When orthorhombic ordered AlAs0.75Sb0.25 (Pmm2) (biaxial ε∥ = +0.5%, (001) plane) is calculated with r2SCAN meta-GGA, the total energy per atom referenced to zero strain is 0.414 meV atom⁻¹ and the direction-averaged in-plane stress σip (positive for tension) is 0.544 GPa.